| Crystal | Symmetry | System | Method | Remark | Result |
|---|---|---|---|---|---|
| Si0.5Ge0.5(100)-(2×1), with one F on each dimer atom | - | etch step (*Ge)2GeF2 → the surface without it + GeF2(g) (GeF2 leaving; once the site has reacted with 1 F2), 1.22 nm² slab cell | rev-vdW-DF2//r²SCAN+rVV10 | r2SCAN+rVV10 missed its lab check on barriers; one random arrangement of the alloy | kinetic barrier 1.16 eV |
| gaseous Nb(NtBu)F3 | - | name: (tert-butylimido)trifluoroniobium | G0W0@ωB97X-D3(BJ)//ωB97X-D3(BJ) | not checked against measurements | ionisation energy of occupied level 13, counted from the highest, degenerate levels grouped 18.2 eV; ionisation energy of occupied level 14, counted from the highest, degenerate levels grouped 22.7 eV; ionisation energy of occupied level 15, counted from the highest, degenerate levels grouped 23.2 eV; ionisation energy of occupied level 16, counted from the highest, degenerate levels grouped 27.2 eV; ionisation energy of occupied level 17, counted from the highest, degenerate levels grouped 35.5 eV |
| clean Au(111) | - | ordered monolayer of the carboxylic acid C12H24O2 (R-COOH → RCOO* + ½ H2, R = undecyl), 3.92 molecules per square nanometre, with 2 in the computational cell | BEEF-vdW on rev-vdW-DF2 geometries | this kind of calculation missed its lab check; such changes were mostly too negative; without the herringbone reconstruction | work function shift ΔΦ on coating -0.44 eV |
| Ge (germanium) | - | Hg_Ge defect, at the measured lattice, charge 0, spin 1, about C3v symmetry, nucleus: Ge with 3 Ge at 2.42 to 2.44 Å and 1 Hg at 2.57 Å, 2.57 Å from the atom with the most spin, mean of 3 alike | r²SCAN on HSE06 geometries | the ground state is unsure; probably depends on the cell's size; sensitive to the k-mesh | site spin magnetisation (Voronoi-cell integration) 0.164 electrons |
| wz-AlN:Mg,Hf with 16.7% Mg and 16.7% Hf as percentages of all cation sites | - | (0001) film, in-plane biaxial strain -2%, a single quasi-random Al32Mg8Hf8N48 configuration, best (lowest) unconstrained path found for reversing P in 48 f.u. | DFT-r2SCAN | not checked against measurements | barrier height for polarization switching 65.1 meV per formula unit |
| α-cristobalite SiO2 cut along the (101) plane and hydroxylated to 4.9 Q³ Si–OH groups per nm² | - | etch step (*NH)SiF(CH3)2 + HCl(g) → *NH2 + SiClF(CH3)2(g) (HCl breaking the last Si-N back bond), A_cell = 1.63 nm² | HSE06-D3(BJ)//r²SCAN+rVV10 with a ωB97M-V cluster correction | r2SCAN+rVV10 missed its lab check on barriers; a higher saddle may lie on the way; the saddle covers only a later part of the step; the saddle covers only part of the step | transition-state energy relative to the adsorbed products 0.67 eV |
| rutile stannic oxide | - | In_Sn–Ga_Sn, lowest-energy configuration for each charge state | DFT-HSE06 | the pair may not be bound; not checked against measurements | lowest eigenvalue of the elastic dipole tensor in charge state -2, with the Fermi level at the VBM (positive for lattice expansion) 0.2 eV; middle eigenvalue of the elastic dipole tensor, charge state -2, EF at the valence band maximum (positive for lattice expansion) 0.6 eV; P_max(q = -2, EF = E_VBM), largest eigenvalue of the elastic dipole tensor (positive = expansion) 3.5 eV |
| Pca2₁ ZrO2 with Ba on 6.25% and W on 6.25% of the cation sites | - | no applied stress, one quasirandom Zr28Ba2W2O64 supercell, single-domain homogeneous reversal, Pbcm-mediated, O crossing from one side of the cation planes to the other | DFT (LDA) | the same calculation in r2SCAN+rVV10 missed its lab check; real films switch at far lower fields | Ec (intrinsic, max. path slope, forward) 13.2 MV/cm; backward-switching intrinsic Ec, from the steepest gradient of the energy–polarization path 12.7 MV/cm |
| oxygen vacancy in amorphous gallium–zinc oxide (Ga:Zn atomic ratio 1:2) | - | 28 sites able to capture electrons sampled, EF − E_CBM = 0 | HSE06 (relaxed in HSE06) | a learned potential made the glass; not checked against measurements | proportion of sites with equilibrium charge state +2 21 % |
| MgO (magnesia) | - | Na_Mg–N_O, lowest-energy configuration for each charge state | DFT-r2SCAN | one charge would lose its carrier to a band; not checked against measurements | charge-state transition level (0/3+) referenced to the VBM -0.18 eV; pressure coefficient of the (+3/0) transition level relative to the valence band maximum -36 meV/GPa; ∂(E_CBM − ε(+3/0))/∂P 97 meV/GPa |
| adsorbed Al(CH3CH(CH2)CH3)F2 on the Al-terminated (100) facet of NiAl | - | - | optB88-vdW//rev-vdW-DF2 | the same calculation in rev-vdW-DF2 missed its lab check | adsorption energy E_ads (negative = bound) -2.75 eV; formation energy relative to Al(s), CH4(g), HF(g) and H2(g) -3.17 eV |
| clean Ru(0001) | - | band of the rock of CH3 bonded to Ru and Si (mixed with the rock of CH3 bonded to Si; the highest in wavenumber of 3 such; one mode per cell) at the reacting site after the step SiHMe3 → SiMe3* + H*, 1.0 nm² per periodic cell | r²SCAN+rVV10 | not checked against measurements; the product may have lower forms | surface-normal component of the infrared intensity per cell 37 km/mol |
| ZnEt2 adsorbed on GaN(0001), with three F for every four top Ga atoms | - | coverage 0.95 per nm², reacted: split into ZnC2H5 (on F) and C2H5 (on Ga), 1 Zn-C bond opened | RPBE-D3//r²SCAN+rVV10 | not checked against measurements; the slab has an unscreened polarization field; other products may be lower | ΔE_ads, reactive, from the gas phase (exothermic < 0) -2.71 eV |
| (0001) face of beta-Si3N4 carrying 6.0 NH2 sites and 6.0 NH sites per nm² | - | loss peak (mostly the scissor of NH2 bonded to Si) in the infrared difference spectrum (after less before, reacting groups only, field normal to the surface, 20 cm-1 line width) of the step Ru(chd)(CO)3 → Ru(chd)(CO)2* + CO (chd = 1,3-cyclohexadiene), 1.5 nm² per periodic cell | r²SCAN+rVV10 | not checked against measurements; the product may have lower forms | per-cell reduction in infrared intensity IIR, from peak height as a single-line equivalent 100 km/mol |
| C (carbon) | Fd-3m | Al substituting for C at the Lomer dislocation, Burgers vector 1/2⟨110⟩, line along ⟨110⟩, glide plane (001), core structure: 5/7 ring, one defect per 10.1 Å of line | DFT-r2SCAN | the crystal between the cell's cores is strongly sheared | Al nearest-neighbour distance at the dislocation core (q = -1) 1.86 angstrom; net atomic charge of Al at the dislocation core from Löwdin population analysis, charge state -1 0.94 e; distance r from the core center, most stable site, charge state -1 1.4 angstrom; excess Voronoi volume, in the undecorated dislocation core, of the lowest-energy site for defect charge -1 29.4 % |
| a-Ga-Zn-O (cation ratio Ga:Zn = 2:1) | - | O atom (bonded to 3 Ga; 2.89 Å from the defect) at an O vacancy (charge +2; the missing O was bonded to 2 Ga and 1 Zn; nearest metals Zn at 2.4 Å, Ga at 2.5 Å, Ga at 2.8 Å, Ga at 2.9 Å and Zn at 3.3 Å) | DFT-r2SCAN | such values missed their lab check; a learned potential made the glass | ¹⁷O NMR quadrupolar coupling parameter C_Q 4.75 MHz; ηQ 0.45 |